{"compound": "C11H17NS3", "space_group": "P1", "method": "r²SCAN+D3(BJ)", "remark": "doubtful", "electron effective mass [m_0]": 5.40}
{"compound": "BaSrZn2Sn2", "space_group": "No. 164", "system": "-1.6% (0001) biaxial strain", "method": "r2SCAN", "out-of-plane strain ε⊥ for the (0001) orientation [%]": 1.364}
{"compound": "Cr3NiP4", "space_group": "No. 6", "method": "PBEsol", "lattice parameter a [Å]": 5.269, "lattice parameter b [Å]": 3.035, "unit-cell edge length c [Å]": 5.893, "crystal density [g/cm³]": 5.966, "average nearest-neighbor distance [Å]": 2.275}
{"compound": "BaSrRhGe", "space_group": "No. 160", "method": "PET-OMat-S (machine-learned potential)", "remark": "without LO-TO splitting", "highest-frequency Γ mode without LO–TO splitting [1/cm]": 200}
{"compound": "In7PN4Sb2", "space_group": "No. 160", "method": "PBEsol", "crystal density [g/cm³]": 6.474, "average nearest-neighbor distance [Å]": 2.361, "lattice parameter a [Å]": 3.598, "unit-cell edge length c [Å]": 77.85, "mean bond length between the N site and its 4 nearest neighbours [Å]": 2.181}
{"compound": "Sn3Ge2", "space_group": "Cm", "system": "+1.2% shear strain between [100] and [010]", "method": "r2SCAN", "average nearest-neighbor distance [Å]": 2.802, "smallest first-neighbour distance of tin [Å]": 2.806, "longest Sn bond length in the first coordination shell [Å]": 3.582}
{"compound": "MnBi2S4", "space_group": "C2/m", "system": "spins alternating (001) planes", "method": "r2SCAN", "calculated Eg (direct) [eV]": 1.359}
{"compound": "wurtz-kesterite Ag2ZnSiS4", "system": "+1.5% uniaxial strain parallel to [001]", "method": "HSE06", "calculated Eg (direct) [eV]": 3.057, "harmonic mean of the directional hole effective masses [m_0]": 0.885, "strain-induced change in total energy [meV per atom]": 0.763, "applied uniaxial stress (σ > 0 for tension) [GPa]": 0.844, "experimental value": "unstrained Ag2ZnSiS4 (monoclinic, Pc): band gap = 3.28 eV (direct)"}
{"compound": "URhIn", "space_group": "P-62m", "system": "+1.5% biaxial strain in the (0001) plane", "method": "r2SCAN", "mean density of states in a window of roughly ±0.2 eV centred on EF [states/eV per atom]": 1.193, "degree of spin polarisation around EF [%]": 40.98, "maximum spin magnetic moment on a single atom [Bohr magnetons]": 2.270}
{"compound": "RuCu4Ag4", "space_group": "I4/mmm", "method": "HSE06", "net magnetization [Bohr magnetons per atom]": 0.19}
{"compound": "NbTe2", "space_group": "P-6m2", "system": "-1% uniaxial strain along [1-100]", "method": "HSE06+D3(BJ)", "calculated energy band gap [eV]": 0.00, "experimental value": "unstrained NbTe2 (C2/m): band gap = 0 eV (a metal, no gap)"}
{"compound": "B4 ZnO", "system": "-2.4% (10-10) biaxial strain", "method": "LDA (VWN)", "calculated Eg (direct) [eV]": 0.722, "experimental value": "unstrained ZnO (P63mc): band gap = 3.3 eV (298 K)"}
{"compound": "Ir4SiGe", "space_group": "No. 31", "method": "PET-OMat-S (machine-learned potential)", "bulk modulus B0 [GPa]": 255}
{"compound": "Fe5Sn", "space_group": "No. 12", "system": "treated as non-magnetic", "method": "vdW-DF2", "mean density of states in a window of roughly ±0.2 eV centred on EF [states/eV per atom]": 1.602}
{"compound": "LiAlSe2", "space_group": "No. 122", "system": "-1.6% uniaxial strain parallel to [100]", "method": "TASK", "harmonic mean of the directional hole effective masses [m_0]": 0.701}
{"compound": "TiRuAl2", "space_group": "No. 216", "method": "HSE06", "electron effective mass [m_0]": 0.43}